First-principles data

We ran linear response in r2SCAN on CaZr2Pd9 (P4/mmm) and found that its electron-phonon interaction constant λ is 0.12. We ran HSE06, on the structure from r2SCAN on YMoO$_3$ (Pnma) and found that its ion-clamped dielectric constant is 5.45. When AgZnGaTe$_3$ (C222$_1$) (temperature: 600, bands: hse06, carriers: holes, doping: 19) is calculated with AMSET without the carriers' screening of phonons (r2SCAN's bands fitted to HSE06's, with spin-orbit coupling), the AMSET hole drift mobility at T = 600 K is 52 cm²/(V s), the AMSET hole mobility along the second-best axis at 600 K is 52 cm²/(V s), the POP share of the total hole scattering rate at 600 K (pure crystal) is 94 %, the inverse hole lifetime due to polar phonons in the impurity-free crystal at 600 K is 60.5 per ps, the AMSET carrier mobility at a p-type doping level of 10¹⁹ cm⁻³ and T = 600 K is 40 cm²/(V s) and the σ (p = 10¹⁹ cm⁻³, 600 K, AMSET) is 65 S/cm. When HfMn3 (I4mm) is calculated with DFT-r2SCAN, the net magnetization is 0.00 μ_B/atom. When YCuIn$_2$ (I4/mmm) is calculated with DFT-PBEsol, the mean atomic volume is 20.7 Å³ per atom. We ran DFT-r2SCAN on LaNbSi (P4/nmm) and found that its 300 K resistivity of 8-nm-wide square nanowires from r2SCAN, corrected for spin-orbit interaction where applicable is 62.6 μΩ·cm, its Drude relaxation time at room temperature (r2SCAN, with any spin-orbit correction) is 11.1 fs, its ρ$_{ph}$(77 K) from Ziman's formula (r2SCAN, with any SOC correction) is 10.18 μΩ·cm, its unscreened free-carrier plasma energy (r2SCAN meta-GGA, any SOC correction included) is 2.87 eV, its phonon-limited TCR at room temperature (r2SCAN, including any SOC correction) is 0.353 % per K and its resistivity anisotropy ρ$_{max}$/ρ$_{min}$ is 2.36. When Nb$_2$MoRu (Fm$\bar{3}$m) is calculated with DFT-r2SCAN, the 300 K resistivity of 8-nm-wide square nanowires from r2SCAN, corrected for spin-orbit interaction where applicable is 30.0 μΩ·cm, the Drude relaxation time at room temperature (r2SCAN, with any spin-orbit correction) is 19.2 fs, the ρ$_{ph}$(77 K) from Ziman's formula (r2SCAN, with any SOC correction) is 1.28 μΩ·cm, the unscreened free-carrier plasma energy (r2SCAN meta-GGA, any SOC correction included) is 4.74 eV, the phonon-limited TCR at room temperature (r2SCAN, including any SOC correction) is 0.380 % per K and the resistivity anisotropy ρ$_{max}$/ρ$_{min}$ is 1.00. When SrPdAl$_4$ (Pmma) is calculated with DFT-r2SCAN, the current spin polarization (I$_{maj}$ − I$_{min}$)/(I$_{maj}$ + I$_{min}$) is 0.00 %, the ħω_p (minimum over directions) is 2.72 eV, the largest principal plasma frequency is 3.60 eV, the ρλ product is 27.8 10⁻¹⁶ Ω m², the resistivity–mean free path product along the most favorable axis is 21.6 10⁻¹⁶ Ω m² and the ρ$_{0λ}$ along the worst transport axis is 38.2 10⁻¹⁶ Ω m². When AgCdSeF (Pmma) is calculated with DFT-r2SCAN, the formation energy is -0.96 eV per atom. When Y4In2N (I4/mmm) (temperature: 300) is calculated with Boltzmann equation in r2SCAN (remark: without scattering by electrons; metallic, and in good metals electrons carry most of the heat; the lattice part leaves out scattering by electrons, so may be too high), the average κ$_L$ at room temperature (BTE, r2SCAN) is 3.47 W/(m·K), the smallest principal value of the lattice thermal conductivity tensor at room temperature calculated with the r²SCAN functional is 1.26 W/(m·K) and the lattice thermal conductivity anisotropy κ$_{max}$/κ$_{min}$ at room temperature (r2SCAN) is 3.64. When LaWN$_3$ (R3c) is calculated with DFT-r2SCAN, the bulk modulus B is 182 GPa. We ran r2SCAN+rVV10 on Ag$_2$HgGeTe$_4$ (I$\bar{4}$2m) and found that its formation energy is -0.08 eV per atom.